InGaZnO4 in the amorphous state, In atom (bonded to 5 O; 2.93 Å from the defect) at interstitial H (charge -1; as a hydroxyl; nearest metals Ga at 2.4 Å, In at 2.5 Å, In at 2.7 Å, In at 2.9 Å and In at 3.1 Å) / DFT-r2SCAN (remark: such values missed their lab check, which had only other elements; a learned potential made the glass; metals trap two of the electrons, and in HSE06 such forms are almost never as stable as charge +1; includes a lasting rearrangement of the glass; the sign means little, as η is near 1) / C_Q (e²qQ/h) of ¹¹⁵In: -136 MHz / η (EFG): 0.97